Simulation summary

Crystal & Space group & Case & Theory & Remark & Surface energy [J m-2] & experiment \\
\hline
alpha-Zr(10$\bar{1}$0) surface & P6$_{3}$/mmc & - & r2SCAN & - & 1.82 & Zr (α (hcp), P63/mmc): mean surface energy = 1.9 J/m² \\
Cu16HgZn7Ge8S32 & P-42m & (110) surface & r2SCAN & may be polar & 0.59 & - \\
B20 RuGe & P213 & (100) surface & r2SCAN & - & 1.77 & - \\
Zr$_{8}$O$_{2}$N$_{3}$(20$\bar{1}$) surface & C2/m & - & r2SCAN & - & 1.92 & - \\
Cu3Au-type InMg$_{3}$(111) surface & - & - & r2SCAN & - & 0.55 & - \\
AuCu$_{2}$(01$\bar{1}$2) surface & P$\bar{3}$m1 & - & r2SCAN & - & 1.06 & - \\
AuRh$_{2}$Ce(210) surface & Fm$\bar{3}$m & - & r2SCAN & - & 1.02 & - \\
CsUO3F & P21/m & (001) surface & r2SCAN & - & 0.12 & - \\
NbSc$_{2}$B$_{6}$(30$\bar{3}$2) surface & P6/mmm & - & r2SCAN & - & 3.11 & - \\
NaInSi2O6 & C2/c & (110) surface & r2SCAN & - & 0.99 & - \\
W$_{3}$Ti(011) surface & Immm & - & r2SCAN & - & 3.34 & - \\
WFe$_{2}$O$_{6}$(101) surface & P4$_{2}$/mnm & - & r2SCAN & - & 0.96 & - \\